crystal	space group	case	functional	remark	result
W₅Si₃	I4/mcm, No. 140	substitutional W on the Si sublattice paired with a single Si vacancy	r2SCAN + transition-state theory with r2SCAN vibrations	this method missed its lab check on diffusion in compounds; a lower path may exist	log10 of the defect's own diffusion coefficient in cm²/s at 300 °C (along c) -33.3
CaSi	Cmcm	interstitial Ca	RPBE + transition-state theory with r2SCAN vibrations	the same calculation in r2SCAN missed its lab check on diffusion in compounds	log10 of the defect's own diffusion coefficient in cm²/s at 300 °C (along a) -7.3
Al3Zr	I4/mmm	interstitial Zr, D023 structure	PBEsol + transition-state theory with r2SCAN vibrations	the same calculation in r2SCAN missed its lab check on diffusion in compounds; its lowest form is Zr on Al's site plus Al interstitial	log10 of the defect's own diffusion coefficient in cm²/s at 300 °C (in the basal plane) -15.9
Al₃Ni	Pnma, No. 62	substitutional Al on the Ni sublattice paired with a single Ni vacancy	RPBE + transition-state theory with r2SCAN vibrations	the same calculation in r2SCAN missed its lab check on diffusion in compounds; a lower path may exist	log10 of the defect's own diffusion coefficient in cm²/s at 300 °C (along c) -22.9
tantalum vacancy on the (112̄0)-oriented surface of C40-structured TaSi₂ terminated by both Si and Ta atoms	-	most stable bulk-truncated termination	r2SCAN + transition-state theory with r2SCAN vibrations	this method missed its lab check on pure metals' adatoms; a lower path may exist; a lower form of the defect may exist; may not be converged with the cell's size; this ideal face wouldn't be stable in equilibrium	log10 of the defect's own diffusion coefficient in cm²/s at 300 °C (across [001]) -21.9
Nb vacancy on Al-terminated D022 Al3Nb(110)	-	most stable bulk-truncated termination	r2SCAN + transition-state theory with r2SCAN vibrations	this method missed its lab check on pure metals' adatoms; a lower path may exist; may include the magnetism of the slab's underside; uses lower magnetic states in which it wasn't relaxed; an unusually large prefactor, for which the harmonic approximation is untested	log10 of the defect's own diffusion coefficient in cm²/s at 300 °C (along [-110]) -39.1; log10 of the surface mass-transport diffusivity δD in cm³/s at 100 °C (along [-110], stoichiometric crystal) -97.5; log10 of the surface mass-transport diffusivity δD in cm³/s at 300 °C (along [-110], stoichiometric crystal) -65.2; log10 of the surface mass-transport diffusivity δD in cm³/s at 400 °C (along [-110], stoichiometric crystal) -56.3
Al₃Y	P6₃/mmc, No. 194	Y self-interstitial (Yᵢ)	r2SCAN + transition-state theory with r2SCAN vibrations	this method missed its lab check on diffusion in compounds; a lower path may exist	log10 of the defect's own diffusion coefficient in cm²/s at 300 °C (along c) -15.2
Si adatom on the Pd/Si-terminated (0001) surface of Fe₂P-type Pd₂Si	-	most stable bulk-truncated termination	RPBE + transition-state theory with r2SCAN vibrations	the same calculation in r2SCAN missed its lab check on pure metals' adatoms; the vibrations may not be converged with the k-points; the crystal distorts easily, so it may depend on the cell; may be far off, as the crystal is nearly unstable	log10 of the defect's own diffusion coefficient in cm²/s at 300 °C -9.9; log10 of the surface mass-transport diffusivity δD in cm³/s at 100 °C (stoichiometric crystal) -31.8; log10 of the surface mass-transport diffusivity δD in cm³/s at 300 °C (stoichiometric crystal) -24.0; log10 of the surface mass-transport diffusivity δD in cm³/s at 400 °C (stoichiometric crystal) -21.9
TiSi2	Cmcm	Ti-Si divacancy	r2SCAN + transition-state theory with r2SCAN vibrations	this method missed its lab check on diffusion in compounds; a lower path may exist	log10 of the defect's own diffusion coefficient in cm²/s at 300 °C (along b) -27.4
the Rh adatom on Si-terminated B20 RhSi(110)	-	ideal cut, lowest-energy termination	RPBE + transition-state theory with r2SCAN vibrations	the same calculation in r2SCAN missed its lab check on pure metals' adatoms; a lower path may exist; uses lower magnetic states in which it wasn't relaxed	log10 of the defect's own diffusion coefficient in cm²/s at 300 °C (across [001]) -13.1; log10 of the surface mass-transport diffusivity δD in cm³/s at 100 °C (across [001], stoichiometric crystal) -40.3; log10 of the surface mass-transport diffusivity δD in cm³/s at 300 °C (across [001], stoichiometric crystal) -30.0; log10 of the surface mass-transport diffusivity δD in cm³/s at 400 °C (across [001], stoichiometric crystal) -27.2
Re₂Al	I4/mmm, No. 139	Al self-interstitial (Alᵢ)	RPBE + transition-state theory with r2SCAN vibrations	the same calculation in r2SCAN missed its lab check on diffusion in compounds; a lower path may exist	log10 of the defect's own diffusion coefficient in cm²/s at 300 °C (along c) -12.1
CuAl	C2/m, No. 12	Cu self-interstitial (Cuᵢ), β = 125°	PBEsol + transition-state theory with r2SCAN vibrations	the same calculation in r2SCAN missed its lab check on diffusion in compounds; the path runs obliquely to this direction	log10 of the defect's own diffusion coefficient in cm²/s at 300 °C (along a) -15.7
the Ir adatom on Si-terminated MnP-type IrSi(011)	-	ideal cut, lowest-energy termination	RPBE + transition-state theory with r2SCAN vibrations	the same calculation in r2SCAN missed its lab check on pure metals' adatoms; the perfect crystal would probably distort at 0 K; a lower path may exist; the crystal distorts easily, so it may depend on the cell	log10 of the defect's own diffusion coefficient in cm²/s at 300 °C (along [100]) -15.2
Hf_ad on Hf/Si-terminated C49-HfSi₂(001)	-	ideal, unreconstructed surface	PBEsol + transition-state theory with r2SCAN vibrations	the same calculation in r2SCAN missed its lab check on pure metals' adatoms; its lowest form is Hf on Si's site plus Si adatom; a lower path may exist; uses lower magnetic states in which it wasn't relaxed; this ideal face wouldn't be stable in equilibrium	log10 of the defect's own diffusion coefficient in cm²/s at 300 °C (along [100]) -14.0; log10 of the surface mass-transport diffusivity δD in cm³/s at 100 °C (along [100], stoichiometric crystal) -55.3; log10 of the surface mass-transport diffusivity δD in cm³/s at 300 °C (along [100], stoichiometric crystal) -39.2; log10 of the surface mass-transport diffusivity δD in cm³/s at 400 °C (along [100], stoichiometric crystal) -34.8
the Si vacancy on Si-terminated C40 NbSi2(10-10)	-	top atoms shifted to the lowest form found in the cut's own cell	RPBE + transition-state theory with r2SCAN vibrations	the same calculation in r2SCAN missed its lab check on pure metals' adatoms	log10 of the defect's own diffusion coefficient in cm²/s at 300 °C (along [010]) -9.7; log10 of the surface mass-transport diffusivity δD in cm³/s at 100 °C (along [010], stoichiometric crystal) -26.4; log10 of the surface mass-transport diffusivity δD in cm³/s at 300 °C (along [010], stoichiometric crystal) -20.7; log10 of the surface mass-transport diffusivity δD in cm³/s at 400 °C (along [010], stoichiometric crystal) -19.1
TiSi	Pnma, No. 62	Si self-interstitial (Siᵢ)	r2SCAN + transition-state theory with r2SCAN vibrations	this method missed its lab check on diffusion in compounds	log10 of the defect's own diffusion coefficient in cm²/s at 300 °C (along b) -15.4
vacant surface lattice site on (331)-oriented fcc Al	-	ideal, unreconstructed surface	PBEsol + transition-state theory with r2SCAN vibrations	the same calculation in r2SCAN missed its lab check on pure metals' adatoms	log10 of the defect's own diffusion coefficient in cm²/s at 300 °C (across [-110]) -12.1; log10 of the surface mass-transport diffusivity δD in cm³/s at 100 °C (across [-110]) -28.5; log10 of the surface mass-transport diffusivity δD in cm³/s at 300 °C (across [-110]) -21.4; log10 of the surface mass-transport diffusivity δD in cm³/s at 400 °C (across [-110]) -19.5
Al8Mo3	C2/m	Mo vacancy, cell with β = 101°	PBEsol + transition-state theory with r2SCAN vibrations	the same calculation in r2SCAN missed its lab check on diffusion in compounds; a lower path may exist; the path runs obliquely to this direction	log10 of the defect's own diffusion coefficient in cm²/s at 300 °C (along a) -37.1
Zr3Al	Pm-3m	Zr vacancy	RPBE + transition-state theory with r2SCAN vibrations	the same calculation in r2SCAN missed its lab check on diffusion in compounds	log10 of the defect's own diffusion coefficient in cm²/s at 300 °C -10.2
vacant surface lattice site on (331)-oriented fcc Ir	-	ideal, unreconstructed surface	PBEsol + transition-state theory with r2SCAN vibrations	the same calculation in r2SCAN missed its lab check on pure metals' adatoms	log10 of the defect's own diffusion coefficient in cm²/s at 300 °C (across [-110]) -21.6; log10 of the surface mass-transport diffusivity δD in cm³/s at 100 °C (across [-110]) -51.8; log10 of the surface mass-transport diffusivity δD in cm³/s at 300 °C (across [-110]) -36.5; log10 of the surface mass-transport diffusivity δD in cm³/s at 400 °C (across [-110]) -32.3
Al3Sc	Pm-3m	interstitial Al	r2SCAN + transition-state theory with r2SCAN vibrations	this method missed its lab check on diffusion in compounds; the barrier is too low for transition-state theory; no saddle was resolved above the path's highest minimum; the saddle point is unconfirmed	log10 of the defect's own diffusion coefficient in cm²/s at 300 °C -4.3
Pt2Al3	P-3m1	Pt on Al's site paired with one Al vacancy	PBEsol + transition-state theory with r2SCAN vibrations	the same calculation in r2SCAN missed its lab check on diffusion in compounds; its lowest form is 2 × Al vacancy plus Pt interstitial	log10 of the defect's own diffusion coefficient in cm²/s at 300 °C (in the basal plane) -11.2
adatom of zirconium on the (010)-oriented surface of CrB-type ZrSi terminated by silicon atoms	-	most stable bulk-truncated termination	r2SCAN + transition-state theory with r2SCAN vibrations	this method missed its lab check on pure metals' adatoms; uses lower magnetic states in which it wasn't relaxed	log10 of the defect's own diffusion coefficient in cm²/s at 300 °C (along [001]) -6.0; log10 of the surface mass-transport diffusivity δD in cm³/s at 100 °C (along [001], stoichiometric crystal) -48.8; log10 of the surface mass-transport diffusivity δD in cm³/s at 300 °C (along [001], stoichiometric crystal) -35.0; log10 of the surface mass-transport diffusivity δD in cm³/s at 400 °C (along [001], stoichiometric crystal) -31.1
AuAl	P2₁/m, No. 11	Al self-interstitial (Alᵢ), β = 92°	PBEsol + transition-state theory with r2SCAN vibrations	the same calculation in r2SCAN missed its lab check on diffusion in compounds; a lower path may exist	log10 of the defect's own diffusion coefficient in cm²/s at 300 °C (across (100)) -5.4
Ti₅Si₃	P6₃/mcm, No. 193	Ti vacancy (VTi)	r2SCAN + transition-state theory with r2SCAN vibrations	this method missed its lab check on diffusion in compounds; uses lower magnetic states in which it wasn't relaxed	log10 of the defect's own diffusion coefficient in cm²/s at 300 °C (in the basal plane) -28.5
CoSi	P2₁3, No. 198	substitutional Si on the Co sublattice paired with a single Co vacancy	PBEsol + transition-state theory with r2SCAN vibrations	the same calculation in r2SCAN missed its lab check on diffusion in compounds	log10 of the defect's own diffusion coefficient in cm²/s at 300 °C -30.0
LuSi	Cmcm, No. 63	Lu self-interstitial (Luᵢ)	r2SCAN + transition-state theory with r2SCAN vibrations	this method missed its lab check on diffusion in compounds; its lowest form is Lu on Si's site plus Si interstitial	log10 of the defect's own diffusion coefficient in cm²/s at 300 °C (along b) -15.3
Ni₃Si	Pm3̄m, No. 221	Si vacancy (VSi)	RPBE + transition-state theory with r2SCAN vibrations	the same calculation in r2SCAN missed its lab check on diffusion in compounds; uses lower magnetic states in which it wasn't relaxed	log10 of the defect's own diffusion coefficient in cm²/s at 300 °C -16.9
PdAl	P2₁3, No. 198	Al vacancy (VAl)	RPBE + transition-state theory with r2SCAN vibrations	the same calculation in r2SCAN missed its lab check on diffusion in compounds	log10 of the defect's own diffusion coefficient in cm²/s at 300 °C -9.8
Au adatom on Al/Au-terminated fluorite AuAl2(110)	-	ideal, unreconstructed surface	PBEsol + transition-state theory with r2SCAN vibrations	the same calculation in r2SCAN missed its lab check on pure metals' adatoms; may depend on the cell's size; this ideal face wouldn't be stable in equilibrium	log10 of the defect's own diffusion coefficient in cm²/s at 300 °C (along [-110]) -11.3
surface Al vacancy on Al-terminated ScAl(100) (CsCl structure)	-	most stable bulk-truncated termination	PBEsol + transition-state theory with r2SCAN vibrations	the same calculation in r2SCAN missed its lab check on pure metals' adatoms	log10 of the defect's own diffusion coefficient in cm²/s at 300 °C -12.5; log10 of the surface mass-transport diffusivity δD in cm³/s at 100 °C (stoichiometric crystal) -33.0; log10 of the surface mass-transport diffusivity δD in cm³/s at 300 °C (stoichiometric crystal) -24.5; log10 of the surface mass-transport diffusivity δD in cm³/s at 400 °C (stoichiometric crystal) -22.1
atomic Al adsorbed on an L1_2 Al₃Li(111) slab ending in a mixed Al–Li layer	-	lowest-energy displacement pattern found for the top atoms in the termination's own unit cell	r2SCAN + transition-state theory with r2SCAN vibrations	this method missed its lab check on pure metals' adatoms; its lowest form is Al on Li's site plus Li adatom; this form of the face wouldn't be stable in equilibrium	log10 of the defect's own diffusion coefficient in cm²/s at 300 °C (along [10-1]) -12.1; log10 of the surface mass-transport diffusivity δD in cm³/s at 100 °C (along [10-1], stoichiometric crystal) -30.0; log10 of the surface mass-transport diffusivity δD in cm³/s at 300 °C (along [10-1], stoichiometric crystal) -22.9; log10 of the surface mass-transport diffusivity δD in cm³/s at 400 °C (along [10-1], stoichiometric crystal) -20.9